Computed values

With r2SCAN, we obtain for ZnTe [F-43m] (stretched along [100], otherwise unconstrained) (remark: past the first instability in r2SCAN) a distance between the Zn-Te neighbours that the load stretches most (at 30% tensile strain) of 2.840 Å, a distance between the Zn-Te neighbours that the load stretches most (at 32.5% tensile strain) of 2.864 Å, a distance between the Zn-Te neighbours that the load stretches most (at 35% tensile strain) of 2.888 Å, a distance between the Zn-Te neighbours that the load stretches most (at 37.5% tensile strain) of 2.913 Å, a distance between the Zn-Te neighbours that the load stretches most (at 40% tensile strain) of 2.937 Å and a distance between the Zn-Te neighbours that the load stretches most (at 42.5% tensile strain) of 2.956 Å.